{"formula": "reaction Co(tmeda)(C2H4)Cl* → Co(tmeda)Cl* + C2H4* on Co(0001)", "case": "tmeda: tetramethylethylenediamine", "xc": "RPBE//rev-vdW-DF2", "remark": "this method puts whole depositions too far uphill; a bond is so stretched that an adsorbate may be little more than its pieces; a pose with a barely broken bond is lower", "reaction energy (each species adsorbed separately) [eV]": -0.83}
{"formula": "tetragonal strontium titanate", "sg": "I4/mcm, no. 140", "case": "Hg incorporated on the Ti sublattice, charge -1, spin 1/2, about C1 symmetry, nucleus: O with 1 Ti at 1.87 Å, 1 Hg at 2.12 Å and 3 Sr at 2.54 to 3.04 Å, 2.12 Å from the atom with the most spin, mean of 2 alike", "xc": "DD-PBE0 on HSE06 geometries", "remark": "this charge is never the stable one; some of the distortion may be the host's own", "isotropic ¹⁷O hyperfine coupling a [MHz]": -51.9, "axial ¹⁷O hyperfine coupling b (A∥ = a + 2b) [MHz]": -23.7, "quadrupole coupling eQVzz/h of ¹⁷O [MHz]": -5.34, "net spin on the atom (in its Voronoi cell) [electrons]": 0.142}
{"formula": "hydroxylated (0001) slab of hexagonal La₂O₃ (OH coverage: 10.0 nm⁻²)", "case": "C atom (bonded to 3 F and C; one of 2 alike) of intact adsorbed hexafluoroacetylacetone (enol), adsorbed at a surface density of 0.83 × 10¹⁴ per cm²", "xc": "HSE06 ΔSCF on r2SCAN+rVV10 geometries", "remark": "its lab check passed, but had no case like this; one of several forms of this termination; the surface is metastable, as it has a lower form; a bond of the surface opens; a little less sure, as it converged slowly", "core-level C 1s binding energy (from the vacuum level of the adsorbate-free surface, calibrated to one measured line) [eV]": 295.98}
{"formula": "a-In–Ga–Zn–O with cation ratio In:Ga:Zn = 3:1:1", "case": "O atom (bonded to 1 Ga and 2 Zn; 2.71 Å from the defect) at an O vacancy with one H 2.1 Å away (charge -1; as H on metal; the missing O was bonded to 1 In and 3 Zn; the metals nearest to the vacant site are Zn at 1.6 Å, Zn at 1.9 Å, In at 2.0 Å, Zn at 2.7 Å and Zn at 3.3 Å)", "xc": "HSE06 on r2SCAN geometries", "remark": "such values missed their lab check; a learned potential made the glass; it may ionize in a larger cell; metals trap two of the electrons, and in HSE06 such forms are almost never as stable as charge +1; the sign means little, as η is near 1", "quadrupole coupling C_Q of ¹⁷O [MHz]": -4.48}
{"formula": "the reaction NH3* + Br* → NH2* + HBr* on Hf/N-terminated HfN(100)", "xc": "harmonic transition-state theory on optB88-vdW//rev-vdW-DF2", "remark": "the same calculation in rev-vdW-DF2 missed its lab check on barriers; freeing the products takes more than this barrier; only an estimate, as no saddle converged; a reactant or product has no intact minimum", "log10 of the forward rate constant in s⁻¹ (200 °C, per site at unit coverages)": -9.6, "log10 of the forward rate constant in s⁻¹ (300 °C, per site at unit coverages)": -5.9, "log10 of the forward rate constant in s⁻¹ (400 °C, per site at unit coverages)": -3.3}
{"formula": "a 5-layer stack of MoSe2 in AbA BcB AbA CaC AbA stacking", "case": "sites lettered from the bottom, anions in capitals", "xc": "rev-vdW-DF2", "remark": "not checked against measurements", "mean electrostatic potential at layer 2's atoms minus layer 1's (from the bottom) [mV]": -40.8, "mean electrostatic potential at layer 3's atoms minus layer 2's (from the bottom) [mV]": 52.1, "mean electrostatic potential at layer 4's atoms minus layer 3's (from the bottom) [mV]": 52.8, "mean electrostatic potential at layer 5's atoms minus layer 4's (from the bottom) [mV]": -61.4}
{"formula": "PSG with a 1:8 P:Si atomic ratio (modeled as Si₃₂P₄O₇₄)", "case": "reaction P-O + H2S → P-SH + H-O of one molecule with one P-O bond, single P–O bond (1.59 Å) chosen for low TS and product energies, attacked P with 4 O neighbours, leaving O with 1 P and 1 Si neighbours at an angle of 136° to the bond", "xc": "r2SCAN on r2SCAN+rVV10 geometries", "remark": "not checked against measurements; the glass is a bond-switching model", "energy of the molecule beside the bond before it reacts (relative to the free gas and the empty glass) [eV]": -0.02}
{"formula": "C diffusion along the Σ19 (116)[1-10] symmetric tilt grain boundary in bcc Mo", "xc": "RPBE", "remark": "the same calculation in r2SCAN missed its lab check", "segregation energy from its most stable site in bulk Mo (negative if bound) [eV]": -2.24}
{"formula": "self-trapped holes (a peroxide at charge +2) in amorphous In-Zn oxide (In:Zn = 5:1)", "case": "charge +2, as a peroxide ion, with O bonded to In at 2.22 Å, In at 2.29 Å, and O bonded to Zn at 1.95 Å, In at 2.16 Å", "xc": "DFT-r2SCAN", "remark": "a learned potential made the glass", "O-O bond length [Å]": 1.480, "highest harmonic wavenumber of the defect's atoms, with the host held [cm-1]": 866, "mean Bader charge of that O [e]": -0.70}
{"formula": "Br adsorbed on clean Si(111)-2×2 (adatom and rest-atom structure), 5.2 atoms/nm²", "case": "1.53 nm² supercell", "xc": "r2SCAN+rVV10", "remark": "a rebuilt layer, which a real surface needn't reach; from a provisional projection", "mean Br-Si ICOHP (added Br bonded to 1 Si) [eV]": -6.06, "mean Br-Si bond order ICOBI (added Br bonded to 1 Si)": 0.89}
{"formula": "SiMe3(NHSiMe3) adsorbed on fluorinated bixbyite In2O3(111), with 3.4 bridging F per nm²", "case": "coverage 0.56 per nm², intact", "xc": "r2SCAN+rVV10", "net Bader charge on the adsorbate [e]": 0.15, "vacuum level shift on adsorption [eV]": -0.71}
{"formula": "rutile GeO2", "sg": "P42/mnm", "case": "vanadium (V, which isn't a vacancy) on Ge's site, charge 0, spin 1/2, about D2h symmetry, nucleus: O with 2 Ge at 1.87 to 1.90 Å and 1 V at 1.91 Å, 1.91 Å from the atom with the most spin, mean of 4 alike", "xc": "DD-PBE0 on HSE06 geometries", "isotropic ¹⁷O hyperfine coupling a [MHz]": 6.48, "axial ¹⁷O hyperfine coupling b (A∥ = a + 2b) [MHz]": 2.49, "quadrupole coupling eQVzz/h of ¹⁷O [MHz]": 5.11, "net spin on the atom (in its Voronoi cell) [electrons]": 0.000}
{"formula": "MgZn7Se8", "sg": "F-43m", "case": "Re on Mg's site, an ordered alloy", "xc": "DFT-HSE06", "remark": "spin-orbit coupling matters here, and is left out; less sure for a partly filled d or f shell; the host's gap may be too narrow", "transition level above valence band (+2/+1) [eV]": 0.59, "transition level below conduction band (+2/+1) [eV]": 1.91, "transition level above valence band (+1/0) [eV]": 1.63, "transition level below conduction band (+1/0) [eV]": 0.86}
{"formula": "clean Ru(0001)", "case": "band of the torsion of CH3 bonded to three Ru (one mode per cell) at the reacting site after the step AlMe2(OiPr) → AlMe(OiPr)* + Me*, 1.0 nm² surface cell", "xc": "DFT-PBEsol", "remark": "such values missed their lab check in r2SCAN+rVV10; the product may have lower forms", "harmonic wavenumber [cm-1]": 495}
{"formula": "inward diffusion of H at the Al-terminated γ-TiAl(110) surface", "case": "indices of the four-atom cell, the most weakly bound atom of an adsorbed layer of 10.2 H atoms/nm² (7 per cell), with the others left on the surface, from its most stable site up to 2.15 Å deep to that 2.15 to 5 Å deep", "xc": "rev-vdW-DF2", "remark": "not checked against measurements", "overall barrier (without zero-point energy) [eV]": 0.45, "zero-point correction to the barrier [eV]": 0.05, "rate prefactor (300 °C) [s⁻¹]": 5.6e+12}
{"formula": "amorphous ternary oxide containing indium and zinc in a mole ratio of 2 to 1", "case": "In atom (with a share of the trapped electrons; neighbours O at 2.18, 2.18 and 2.21 Å; nearest metal Zn at 2.76 Å; 2.22 Å from the defect) at an O vacancy (charge 0; the missing O was bonded to 1 In and 3 Zn; nearest metals Zn at 1.9 Å, In at 2.2 Å, Zn at 2.3 Å, Zn at 2.3 Å and In at 3.3 Å)", "xc": "r2SCAN ΔSCF", "remark": "not checked against measurements; a learned potential made the glass; includes a lasting rearrangement of the glass", "core-level In 3d binding-energy shift (relative to its element's mean in the defect-free film) [eV]": -0.03}